Computed values

rutile titanium dioxide (P4$_{2}$/mnm, No. 136), iridium-for-titanium substitution (Ir$_{Ti}$), net spin 1 μB at charge 0 and 0 μB at charge -1
functional: HSE06
remark: depends on the cell's size; the host also self-traps holes; such values missed their lab check
photoluminescence linewidth at 0 K for recombination of a valence-band hole with the defect in charge state -1: 0.43 eV

HZO (HfZrO$_{4}$) (Pc, No. 7), tantalum–hydrogen defect pair (Ta$_{Hf}$–H$_{i}$), net spin 1 μB at charge -1 and 0 μB at charge -2, in a metastable form at charge -2
functional: r2SCAN
remark: the host also self-traps holes; such values missed their lab check
photoluminescence linewidth at 0 K for recombination of a valence-band hole with the defect in charge state -2: 0.48 eV

α-quartz silica, phosphorus–oxygen defect pair (P$_{Si}$–O$_{i}$), net spin 1 μB at charge 0 and 0 μB at charge -1, in a metastable form at charge -1
functional: HSE06
remark: such values missed their lab check
free-to-bound emission linewidth at 0 K (electron capture in charge state 0): 0.69 eV
photoluminescence linewidth at 0 K for recombination of a valence-band hole with the defect in charge state -1: 0.66 eV

zinc blende aluminum arsenide (F$\bar{4}$3m, No. 216), aluminum vacancy (V$_{Al}$), net spin 3 μB at charge 0 and 2 μB at charge -1
functional: r2SCAN
remark: the spin is unsure; such values missed their lab check
free-to-bound emission linewidth at 0 K (electron capture in charge state 0): 0.10 eV
photoluminescence linewidth at 0 K for recombination of a valence-band hole with the defect in charge state -1: 0.14 eV

corundum (alumina), Bi replacing Al, net spin 0 μB at charge 0 and 1 μB at charge -1
functional: HISS
remark: such values missed their lab check
photoluminescence linewidth at 0 K for recombination of a valence-band hole with the defect in charge state -1: 0.63 eV

hexagonal gallium nitride, indium–nitrogen defect pair (In$_{Ga}$–N$_{i}$), net spin 1 μB at charge 0 and 0 μB at charge -1
functional: HSE06
remark: the pair isn't bound at some charges; such values missed their lab check
photoluminescence linewidth at 0 K for recombination of a valence-band hole with the defect in charge state -1: 0.44 eV

baddeleyite-type hafnia, nitrogen–tantalum defect pair (N$_{O}$–Ta$_{Hf}$), on the O site with 4 Hf neighbours at a mean 2.20 Å, net spin 0 μB at charge 0 and 1 μB at charge -1
functional: HSE06
remark: the host also self-traps holes; such values missed their lab check
photoluminescence linewidth at 0 K for recombination of a valence-band hole with the defect in charge state -1: 0.53 eV

beta-silicon nitride, aluminum–silicon defect pair (Al$_{Si}$–Si$_{N}$), on the N site with 3 Si neighbours at a mean 1.74 Å, net spin 1 μB at charge -1 and 0 μB at charge -2
functional: HISS
remark: one charge is never the lowest (negative U); the pair isn't bound at some charges; such values missed their lab check
free-to-bound emission linewidth at 0 K (electron capture in charge state -1): 0.49 eV
photoluminescence linewidth at 0 K for recombination of a valence-band hole with the defect in charge state -2: 0.46 eV